Computed values

Task: estimate the r2SCAN+rVV10 result for an O-terminated IrO2(100) / ZrO2 (001) (monoclinic, space group P21/c) / O-terminated IrO2(100) capacitor with shorted electrodes (8 cation planes thick, clamped to the polar phase's lattice, twofold axis a along the polar phase's long axis, rutile IrO2 strained to fit the film, single domain, at the narrower of its two interfaces) (remark: not checked against measurements; an electrode reconstructed; the film reconstructed here).
Answer: surface density of contacts between the film's Zr and the electrode's Ir 13.8 per nm², minimum d(Zr–Ir) across the interface (film Zr, electrode Ir) 2.75 Å and mean interfacial bond length between film Zr and electrode Ir 3.30 Å